Simulation summary

| formula | case | method | remark | result |
|---|---|---|---|---|
| bare Ru(0001) surface | reaction SiC2H5Cl2* → SiCH3Cl* + CH2* + Cl* at a full inhibitor layer of dichlorodimethylsilane (bound by SiMe2Cl2 → SiC2H5Cl2* + ½ H2; 2.5 per nm²), supercell area of 1.57 nm² | RPBE//r²SCAN+rVV10 | r2SCAN+rVV10 missed its lab check on layers' densities and losses; other bonds change too; some of the layer's molecules broke further as it was packed; the products may lie far above their lowest places | reaction energy with products adsorbed -0.76 eV |
| hydroxylated monoclinic ZrO2(-111) with 4.5 bridging OH nm⁻² | reaction C2H5O* + H2O → EtOH + OH* at a full inhibitor layer of ethanol (bound by EtOH + OH* → C2H5O* + H2O; 4.5 per nm²), supercell area of 1.33 nm² | rev-vdW-DF2//r²SCAN+rVV10 | r2SCAN+rVV10 missed its lab check on layers' densities and losses | ΔEr for forming the adsorbed products from the non-interacting reactants -0.29 eV |
| clean TiN(100) surface | reaction MoO2Cl2 → MoO2Cl* + Cl* at a full inhibitor layer of isopropanol (bound by iPrOH → C3H7O* + ½ H2; 5.0 per nm²), supercell area of 1.78 nm² | optB88-vdW//r²SCAN+rVV10 | not checked against measurements | ΔEr for forming the adsorbed products from the non-interacting reactants -0.55 eV |
| bare c-TaN(100) (distorted) | reaction Mo(cht)(CO)3 → C10H7MoO3* + H* (by C-H scission, on the surface's metal atoms; Mo(cht)(CO)3 = tricarbonyl(cycloheptatriene)molybdenum), supercell area of 1.54 nm² | r²SCAN+rVV10 | not checked against measurements; its electronic state is in doubt; the ideal slab's distortion is peculiar to this cell | ΔEr for forming the adsorbed products from the non-interacting reactants -3.86 eV |